Calculated properties

With r2SCAN, we obtain for Ti8ON3 (C2/m, monoclinic) a permittivity at 633 nm (ε1) of 4.2 and a permittivity at 633 nm (ε2) of 20.

With r2SCAN, we obtain for Ba5In4 (C2/m, monoclinic) a permittivity at 633 nm (ε1) of -0.63 and a permittivity at 633 nm (ε2) of 15.

With r2SCAN, we obtain for Ti3Ni2Rh (P4/mmm, tetragonal) a site moments (Ni) of 0.05 μB.

Calculations on Ca2ZnRhO6 (P2_1/c, monoclinic) with r2SCAN yield a shear modulus of 60.9 GPa, a Young's modulus of 161 GPa, a Poisson ratio of 0.32, a density of 5.01 g/cm³, a hydrostatic bulk modulus of 151 GPa and a universal anisotropy index of 0.20.